Calculated properties

Calculations on an N vacancy with added 2 H near the interface of Al2O3 on GaN(0001) (1.5 Å into the GaN from interface 1, the Ga face, (0001), of GaN against Al2O3) with hybrid DFT (HSE06) (remark: one site in one model; the defect moves or rebonds away from this site; includes a wider rearrangement of the stack; not checked against measurements) yield a binding energy (positive if bound) relative to 2 separate atoms of interstitial H 5.1 Å into the GaN (Fermi level at the CBM of GaN) of 2.91 eV.